DFT results

crystal & space group & system & method & remark & result \\
\hline
Ca2Ta2O7 & Fd-3m & Re substituting for Ca, 1 in 8 & HSE & - & lattice parameter a 10.44 Å; average of the 2 shortest interatomic distances from the doping site 2.048 Å; atomic volume change ΔΩ/Ω_0 0.240 % \\
Al5V4 & I4/mmm, No. 139 & - & GGA-PBEsol & - & lattice parameter a 8.458 Å; unit-cell parameter c 3.548 Å; mass density 4.432 g/cm^3; average nearest-neighbor distance ⟨d_NN⟩ 2.640 Å; average bond length from V to its 12 closest atoms 2.712 Å \\
WP2 & Cmc21, No. 36 & (100) face, 7.9 Å thick & GAM & doubtful: it includes the strain energy of another functional's geometry & surface energy γ 2.32 J m-2 \\
Al6Cu3Sr2 & P-62m, No. 189 & (10-10) face, 13.4 Å thick & GGA-PBEsol & - & WF 3.06 eV \\
Al3Ga2BSb4As2 & Cm, No. 8 & - & MACE-MPA-0 (machine-learned potential) & - & longitudinal wave velocity of the polycrystalline aggregate 4.404 km s⁻¹; speed of sound (shear waves, polycrystal) 2.335 km s⁻¹; θ_D from the mean sound velocity 263.7 K \\
Ca10N4SeS3 & P1, No. 1 & - & vdW-DF3-opt2 & - & enthalpy of mixing ΔH_mix from the C2/m end members Ca5N2Se2 and Ca5N2S2 1.416 meV/atom \\
YCuF6 & R-3 & neutral O interstitial, 32-atom cell & r²SCAN & - & maximum local spin moment 1.268 Bohr magnetons \\
Zn3MgTe4 & P3m1, No. 156 & (11-20) face, 10.8 Å thick & GGA-PBEsol & - & ionization potential (IP) 5.39 eV \\
Al2Sc & P63/mmc, No. 194 & - & r²SCAN & - & DOS within ~0.4 eV of E_F 0.552 states/eV per atom \\
AlAu6MgBa2 & R-3m, No. 166 & Eu dopant on a Ba site, site fraction 1/6 & r²SCAN & - & DOS within ~0.4 eV of E_F 0.550 states/eV per atom; spin polarisation of the electronic states near the Fermi level 30.65 %; net magnetic moment of the simulation cell (spin only) 7.092 Bohr magnetons; maximum local spin moment 6.571 Bohr magnetons \\
RaF2 & Fm-3m & (110) surface, 6.7 Å film & r²SCAN & - & ionization potential (IP) 6.34 eV \\
Pb5S2SeTe2 & C2/m & - & PET-OMAD-S (machine-learned potential) & - & lowest ω_opt(Γ) (< 0 if imaginary) 24.06 cm^-1 \\
full-Heusler SnRu2Mn & - & - & r²SCAN & not the ground state & magnetization M 0.80 μ_B/atom \\
AlZnY2 & Amm2, No. 38 & Li dopant on a Zn site, site fraction 1/6 & optPBE-vdW & doubtful: it includes the strain energy of another functional's geometry & substitution energy E_sub 0.99 eV \\
Rh3Ga2Al2 & R-3m & (0001) surface, 13.5 Å film & HSE & - & DOS within ~0.2 eV of E_F 0.415 states/eV per atom \\
Al3PtTa2 & R-3m, No. 166 & neutral antisite Pt on the Ta sublattice, simulation box of 24 atoms & AM05 & - & DOS within ~0.4 eV of E_F 0.450 states/eV per atom \\
MgHf2In3 & Cmmm & (100) surface, 6.2 Å film & GGA-PBEsol & - & WF 4.11 eV \\
CsRbAuCl & R3m & (11-20) surface, 7.2 Å film & GGA-PBEsol & - & surface energy γ 0.20 J m-2 \\
Sb3AsS6 & - & neutral antisite As on the Sb sublattice (3-fold site) in a sheet, simulation box of 40 atoms & HISS & - & calculated widest band gap in the vicinity of the Fermi level 1.740 eV; calculated E_LUMO − E_HOMO 1.740 eV \\
LaCsTe2 & R-3m, No. 166 & - & LDA & - & calculated widest band gap in the vicinity of the Fermi level 1.526 eV; calculated E_LUMO − E_HOMO 1.526 eV \\
In2CaTe2S2 & C2, No. 5 & - & GAM & - & electron effective mass 0.49 m_e \\
BaO & P42/mnm & Y substituting for Ba, 1 in 16 & PET-OMat-S (machine-learned potential) & - & substitution energy E_sub -2.10 eV \\
V3TiC2Ge2 & P3m1, No. 156 & neutral antisite Ge on the vanadium sublattice (site 2 of 3), simulation box of 32 atoms & optB88-vdW & - & DOS within ~0.4 eV of E_F 0.621 states/eV per atom \\
IrFe2Zr3 & P4/mmm, No. 123 & (110) face, 9.0 Å thick & SOGGA & - & magnetization M 0.28 μ_B/atom \\